Calculated properties

ZrRhGa [P6̄2m, no. 189] was studied in DFT (r2SCAN), where its B_0 equals 160 GPa.
Within DFT (r2SCAN), CuAuF4 [P-1] is found to have a B_0 of 38 GPa.
Ba₂GeBiAs [P2₁/m, no. 11] was studied in r²SCAN+rVV10, where its B_0 equals 28 GPa.
Cs₂Ni₃Se₄ [Fmmm, no. 69] was studied in r²SCAN+rVV10, where its B_0 equals 28 GPa.
AgTaWO₆ [R3, no. 146] was studied in DFT (r2SCAN), where its B_0 equals 140 GPa.
Within r²SCAN+rVV10, LaYBiTe [R3m, no. 160] is found to have a B_0 of 60 GPa.
Sc₄Ge₂Sb [I4̄2d, no. 122] was studied in DFT (r2SCAN), where its B_0 equals 82 GPa.
AgNbWO₆ [P3̄1c, no. 163] was studied in DFT (r2SCAN), where its B_0 equals 83 GPa.
TiGe2O6 [C2/c] was studied in DFT (r2SCAN), where its B_0 equals 96 GPa.
RhZn13 [C2/m] was studied in DFT (r2SCAN), where its B_0 equals 105 GPa.
YAgTeS [R3̄m, no. 166] was studied in r²SCAN+rVV10, where its B_0 equals 66 GPa.
Within DFT (r2SCAN), Ir2TiAl [P4/mmm] is found to have a B_0 of 248 GPa.
Within r²SCAN+rVV10, Rb2CuBr3 [Pnma] is found to have a B_0 of 20 GPa.
Within DFT (r2SCAN), Sc2Au4ZnGa [R-3m] is found to have a B_0 of 120 GPa.
TmNi₄B [P6/mmm, no. 191] was studied in DFT (r2SCAN), where its B_0 equals 181 GPa.
Within r²SCAN+rVV10, La₄GeSb₂ [I4̄2d, no. 122] is found to have a B_0 of 50 GPa.